DFT results

A Ru atom (bonded to 7 C, and to 3 Ru of the surface) of intact adsorbed tricarbonyl(2,3-dimethylbutadiene)ruthenium on bare Ru(0001) surface (coverage 0.99 × 10¹⁴ cm⁻²) was studied in r2SCAN ΔSCF on r2SCAN+rVV10 geometries (remark: its lab check passed, but had no case like this; at best metastable, as a reacted form is lower; less sure for a transition metal in a compound), where its Fermi-referenced Ru 3d5/2 XPS binding energy calibrated to a single measured peak equals 280.61 eV, its Ru 3d5/2 BE shift from the substrate signal equals 0.62 eV, its initial-state contribution to the Ru 3d5/2 core-level shift relative to the substrate peak equals 0.10 eV and its final-state component of the Ru 3d5/2 CLS (referenced to the substrate line) equals 0.52 eV.

A surface Ru atom (bonded to 6 Al and 4 Ru, and to Cl of the adsorbate; 0.1 Å above the adsorbate-free surface's top heavy atom; one of 4 alike) beside intact adsorbed ZrCl4 on clean (110) surface of RuAl (coverage 1.00 × 10¹⁴ cm⁻²) was studied in PBEsol ΔSCF on r2SCAN+rVV10 geometries (remark: its lab check passed, but had no case like this; its calibration, in a metal, may not carry over), where its Fermi-referenced Ru 3d5/2 XPS binding energy calibrated to a single measured peak equals 278.63 eV.